Calculations on La_{Si} in 4H-SiC in P6_3mc, #186 (4H polytype, quasi-cubic (k) Si site, charge -1, no free-carrier scattering, 1e20 defects/cm³, averaged over directions) with r2SCAN + T-matrix and Boltzmann transport (remark: this method missed its lab check on dopants that give free carriers; the defect's scattering is probably a little low) yield a lattice thermal conductivity at 300 K with defect scattering from force-constant changes only of 173 W/(m K).